Computed values

amorphous InGaZnO4 of low density (5.53 g/cm³), O atom (bonded to 2 In and 1 Ga; 2.81 Å from the defect) at an O vacancy (charge +2; the missing O was bonded to 3 In and 1 Ga; nearest metals Ga at 2.1 Å, In at 2.3 Å, In at 2.6 Å, In at 2.6 Å and Ga at 3.3 Å) | DFT (r2SCAN) (remark: not checked against measurements; a learned potential made the glass; includes a lasting rearrangement of the glass; without the cell's charged background, about 0.2 eV higher per unit of positive charge; with the core hole its sign may differ) | O 1s binding energy shift without final-state effects, relative to the O average in the defect-free film: 0.38 eV | initial-state chemical shift of the O 1s XPS binding energy from the same atom's defect-free value: 0.44 eV
amorphous In-Ga-Zn-O (In:Ga:Zn = 3:1:2), O atom (bonded to 1 Ga and 2 Zn; to 1 In, 1 Ga and 2 Zn without the defect; 3.15 Å from the defect) at an O vacancy (charge +2; the missing O was bonded to 1 In, 1 Ga and 2 Zn; nearest metals Zn at 2.6 Å, Zn at 2.9 Å, Ga at 3.1 Å, In at 3.1 Å and In at 3.4 Å) | HSE06 on r2SCAN geometries (remark: such values missed their lab check; a learned potential made the glass; includes a lasting rearrangement of the glass) | oxygen-17 quadrupolar coupling C_Q: 4.65 MHz
Si (elemental silicon), interstitial H complexed with interstitial C, spin-polarized, total moment 1 μB at charge state 0 and 0 μB at charge state -1 | HISS (remark: such values missed their lab check) | Franck-Condon photoionization energy for electron release from charge -1: 0.29 eV | classical (Franck-Condon) emission energy for radiative hole capture at charge -1: 1.13 eV
clean (010) face of orthorhombic NiSi (Pnma, shortest axis b), intact adsorbed W(CO)6, surface concentration Γ = 0.89 nm⁻² | r2SCAN on r2SCAN+rVV10 geometries (remark: the thin slab distorts; the surface is metastable, as it has a lower form; a bond of the surface opens) | work function Φ of the adsorbate/substrate system: 5.15 eV
Sc-substituted wurtzite AlN (25% cation-site substitution), (0001) film, biaxial strain ε = -1%, one quasi-random cation arrangement in an Al36Sc12N48 cell | r2SCAN+rVV10 (remark: not checked against measurements) | static k value perpendicular to the c-axis at fixed strain: 8.92 | ε_zz (static, z ∥ c) at constant strain: 11.41
Si2N2O (disilicon dinitride oxide) in Cmc2_1, O on the N site, charge 0, spin 1/2, about C1 symmetry, nucleus: O with 2 Si at 1.62 Å, 3.78 Å from the atom with the most spin | r2SCAN on HSE06 geometries (remark: this charge is never the stable one) | quadrupolar coupling constant χ of oxygen-17: -5.00 MHz | N↑ − N↓ in the atom's Voronoi cell: 0.002 electrons
amorphous In-Ga-Zn oxide (In:Ga:Zn = 1:4:1), O atom (neighbours Ga at 1.85 Å (which has 3 O), Zn at 1.95 Å (4 O), In at 2.06 Å (6 O); 3.23 Å from the defect) at an O vacancy (charge 0; the missing O was bonded to 3 Ga; nearest metals Ga at 1.4 Å, Ga at 1.6 Å, Ga at 2.1 Å, Ga at 2.8 Å and Ga at 3.4 Å) | HSE06 ΔSCF on r2SCAN geometries (remark: not checked against measurements; a learned potential made the glass) | O 1s XPS binding energy shift vs. the mean over O atoms in the defect-free film: -1.20 eV
gaseous NiF3, name: nickel trifluoride | binary-encounter-Bethe (BEB) theory on Hartree-Fock orbitals with an ωB97M-V threshold (remark: not checked against measurements; its ionization threshold is unsure; Hartree-Fock's electronic state may differ from DFT's) | σ_ion (total, electron impact, 200 eV): 5.12 Å² | σ_ion (total, electron impact, 500 eV): 3.60 Å² | σ_ion (total, electron impact, 1000 eV): 2.37 Å²